## non-crystalline 57.1HfO₂–25Ta₂O₅–17.9La₂O₃ (mol%)
r2SCAN+rVV10 results
remark: a learned potential made the glass; this method failed its lab check; its conductivities tend to be low
Allen-Feldman thermal conductivity (600 K): 0.876 W/(m K)

## Ta0.88Sc0.12Ox glass
r2SCAN+rVV10 results
remark: a learned potential made the glass; this method failed its lab check; its conductivities tend to be low
Allen-Feldman thermal conductivity (600 K): 0.826 W/(m K)

## amorphous C38Si32H30 at 2.002 g/cm³
r2SCAN+rVV10 results
remark: a learned potential made the glass; this method failed its lab check; its conductivities tend to be low
Allen-Feldman thermal conductivity (600 K): 0.870 W/(m K)

## Ta0.59Hf0.18Zr0.18Si0.05O2.29 glass
r2SCAN+rVV10 results
remark: a learned potential made the glass; this method failed its lab check; its conductivities tend to be low
Allen-Feldman thermal conductivity (100 K): 0.368 W/(m K)
Allen-Feldman thermal conductivity (150 K): 0.502 W/(m K)
Allen-Feldman thermal conductivity (200 K): 0.601 W/(m K)
Allen-Feldman thermal conductivity (250 K): 0.674 W/(m K)
Allen-Feldman thermal conductivity (400 K): 0.802 W/(m K)
Allen-Feldman thermal conductivity (500 K): 0.844 W/(m K)

## amorphous C53B28Si19 at 2.455 g/cm³
r2SCAN+rVV10 results
remark: a learned potential made the glass; this method failed its lab check; its conductivities tend to be low
Allen-Feldman thermal conductivity (600 K): 1.70 W/(m K)

## Si0.81Y0.13La0.06Ox glass
r2SCAN+rVV10 results
remark: a learned potential made the glass; this method failed its lab check; its conductivities tend to be low
Allen-Feldman thermal conductivity (600 K): 0.911 W/(m K)

## amorphous Si68N32 at 2.447 g/cm³
r2SCAN+rVV10 results
remark: a learned potential made the glass; this method failed its lab check; its conductivities tend to be low
Allen-Feldman thermal conductivity (100 K): 0.426 W/(m K)
Allen-Feldman thermal conductivity (150 K): 0.608 W/(m K)
Allen-Feldman thermal conductivity (200 K): 0.723 W/(m K)
Allen-Feldman thermal conductivity (250 K): 0.797 W/(m K)
Allen-Feldman thermal conductivity (400 K): 0.905 W/(m K)
Allen-Feldman thermal conductivity (500 K): 0.936 W/(m K)

## Te0.38Sb0.36Se0.26 glass
r2SCAN+rVV10 results
remark: a learned potential made the glass; this method failed its lab check; its conductivities tend to be low
Allen-Feldman thermal conductivity (100 K): 0.154 W/(m K)
Allen-Feldman thermal conductivity (150 K): 0.161 W/(m K)
Allen-Feldman thermal conductivity (200 K): 0.164 W/(m K)
Allen-Feldman thermal conductivity (250 K): 0.166 W/(m K)
Allen-Feldman thermal conductivity (400 K): 0.167 W/(m K)
Allen-Feldman thermal conductivity (500 K): 0.167 W/(m K)

## Si0.39Ti0.31Nb0.3O2.15 glass
r2SCAN+rVV10 results
remark: a learned potential made the glass; this method failed its lab check; its conductivities tend to be low
Allen-Feldman thermal conductivity (600 K): 0.987 W/(m K)

## zinc indium oxide glass (In/(Zn+In) = 0.41)
r2SCAN+rVV10 results
remark: a learned potential made the glass; this method failed its lab check; its conductivities tend to be low
Allen-Feldman thermal conductivity (100 K): 0.458 W/(m K)
Allen-Feldman thermal conductivity (150 K): 0.586 W/(m K)
Allen-Feldman thermal conductivity (200 K): 0.673 W/(m K)
Allen-Feldman thermal conductivity (250 K): 0.731 W/(m K)
Allen-Feldman thermal conductivity (400 K): 0.816 W/(m K)
Allen-Feldman thermal conductivity (500 K): 0.841 W/(m K)

## Sb0.59S0.29Te0.12 glass
r2SCAN+rVV10 results
remark: a learned potential made the glass; this method failed its lab check; its conductivities tend to be low
Allen-Feldman thermal conductivity (100 K): 0.147 W/(m K)
Allen-Feldman thermal conductivity (150 K): 0.155 W/(m K)
Allen-Feldman thermal conductivity (200 K): 0.159 W/(m K)
Allen-Feldman thermal conductivity (250 K): 0.160 W/(m K)
Allen-Feldman thermal conductivity (400 K): 0.163 W/(m K)
Allen-Feldman thermal conductivity (500 K): 0.163 W/(m K)

## SiBH glass (atomic ratio Si:B:H = 9:58:33, 1.526 g/cm3)
r2SCAN+rVV10 results
remark: a learned potential made the glass; this method failed its lab check; its conductivities tend to be low
Allen-Feldman thermal conductivity (600 K): 0.492 W/(m K)